Calculated properties

r2SCAN meta-GGA predicts that CaIn (Pm-3m) has a theoretical density of 4.55 g/cc, a formation energy ΔE_cp relative to the most competing phases of 7 meV per atom, a cohesive energy of 2.82 eV atom⁻¹ and a N(E_F) of 0.43 per eV per atom.
HSE06 hybrid DFT predicts that Ba2Zr6BCl17 (I4/m) has a calculated bandgap energy of 1.74 eV.
r2SCAN+D4 gives 1T-zirconium disulfide a theoretical density of 3.70 g/cc and a formation energy ΔE_cp relative to the most competing phases of -57 meV per atom. In the lab, it shows a density of 3.87 g/cm³ (hexagonal).
rev-vdW-DF2 predicts that Sr2IrZn (R3m) has a theoretical density of 5.66 g/cc, a formation energy ΔE_cp relative to the most competing phases of -3 meV per atom and a N(E_F) of 0.86 per eV per atom.
r2SCAN meta-GGA gives PrAuPb (P63/mmc) a ΔH_f of -0.71 eV atom⁻¹.
r2SCAN meta-GGA gives Pd9ZnSb2 (P4/mmm) a theoretical density of 11.20 g/cc, a formation energy ΔE_cp relative to the most competing phases of 25 meV per atom, a cohesive energy of 4.01 eV atom⁻¹ and a N(E_F) of 0.27 per eV per atom.
r2SCAN meta-GGA gives KNbN2 (Pbca) a volume of 18.0 Å³/atom.
r2SCAN meta-GGA predicts that ordered HgTe0.2Se0.8(001) (I-4m2) has a surface energy of 0.15 J m-2.